Calculated properties

When the (010) surface of SrGaBi (Pnma) (9.7 Å film) is calculated with HSE06 hybrid DFT (remark: doubtful: it includes the strain energy of another functional's geometry), the surface energy is 0.62 J m-2.